Q: What does SevenNet-l3i5 (machine-learned potential) give for AuCoCu₂Sn₄ (space group P3m1)?
A: The energy of formation is -0.06 eV per atom.

Task: estimate the PBEsol result for MoTi (space group Cmmm) (remark: doubtful: it includes the strain energy of another functional's geometry).
Answer: energy of formation -0.08 eV per atom

Q: What does PBEsol give for an atomically thin sheet of GeSb₂SeTe₃?
A: The energy of formation is -0.13 eV per atom.

Q: What does PET-OMat-S (machine-learned potential) give for Cd7ZnS8 (space group P3m1)?
A: The energy of formation is -0.66 eV per atom.

Q: What does PET-OMat-S (machine-learned potential) give for ordered PdSi₀.₂₅Ge₀.₇₅ (space group Pm)?
A: The energy of formation is -0.46 eV per atom.

Task: estimate the PBEsol+D3(BJ) result for Mg₂N₄SiSn (space group I-4) (remark: doubtful: it includes the strain energy of another functional's geometry).
Answer: energy of formation -1.10 eV per atom

Q: What does LDA give for ordered MgS₀.₈Se₀.₂ (space group R3m) (remark: doubtful: it includes the strain energy of another functional's geometry)?
A: The energy of formation is -1.53 eV per atom.

Task: estimate the PET-OMat-S (machine-learned potential) result for GdGe₂Ru₂ (space group I4/mmm).
Answer: energy of formation -0.63 eV per atom

Q: What does WC give for pyrochlore Cd₂O₇Ta₂?
A: The energy of formation is -2.39 eV per atom.

Task: estimate the LDA result for HfO₆Pb₂Zr (space group P4/mmm).
Answer: energy of formation -2.84 eV per atom

Task: estimate the r²SCAN result for BrGaS (space group Pmmn) (remark: doubtful: it includes the strain energy of another functional's geometry).
Answer: energy of formation -0.83 eV per atom

Task: estimate the PBEsol result for Ni2OSe (space group R-3m).
Answer: energy of formation -0.30 eV per atom